With PBE, we obtain for a two-dimensional crystal of platinum disulphide an ionization potential of 6.36 eV.